First-principles data

When the initial uptake of trichloro(cyclopentadienyl)hafnium after the inhibitor bis(dimethylamino)dimethylsilane (100 Pa; a layer with a one-molecule gap in each cell wherever it stays) on bare Ru(0001) as against amorphous HfO2 with 6.7 × 10¹⁴ OH/cm² (at 10 Pa precursor) is calculated with transition-state theory on optB88-vdW//r²SCAN+rVV10 (no better than guessing on published processes) (remark: r2SCAN+rVV10 missed its lab check on sticking probabilities; first steps on ideal surfaces, not a film's selectivity; one patch of a glass that a learned potential made; the limits are for a further step that takes 1 s or no time; this approach missed its lab check on selectivity; uptake on HfO2 may be too high; uptake on Ru(0001) may be too high), the lower estimate of log10 of the relative uptake rate, Ru(0001) vs. HfO2, at T = 350 °C is -1.9 and the upper limit of the common logarithm of the uptake rate on Ru(0001) divided by that on HfO2, 350 °C is 0.2.